Computed values

Compound, Symmetry, Functional, Mean interatomic distance between gallium and its 4 nearest neighbouring atoms [Å], Mean interatomic distance between scandium and its 4 nearest neighbouring atoms [Å]
Ga3ScN4, Cm, DFT-PBEsol, 1.967, 2.051